Computed values

* IrGa2O6, (010) film, about 10 Å thick (on the ordered crystal's own axes), with S for the outermost O: r2SCAN (remark: doubtful) work function 6.29 eV
* hexagonal Mn2IrN [P-6m2], (11-20) facet, 4.0 Å film: HSEsol (remark: doubtful: this k-mesh is coarse for a metal) work function 4.12 eV
* LiSnS2 [R-3m], (11-20) surface, 9.4 Å film: r2SCAN+SOC work function 4.65 eV
* Nb8Mn [I4/mmm], (100) surface, 4.8 Å film: HSE06 work function 3.61 eV
* ScZnIn2, (001) film, about 7 Å thick ({0001} on the underlying hexagonal axes), with Hg for the outermost In: WC work function 3.97 eV
* Ta3Mo [C2/m], (100) surface, 9.2 Å film: HSE06 work function 4.82 eV
* tetragonal Nb3Ni2 [I4/mmm], (110) facet, 4.5 Å film: AM05 work function 4.00 eV
* rhombohedral Mg4RhPd2Au [R-3m], (11-20) facet, 8.9 Å film: r2SCAN work function 4.18 eV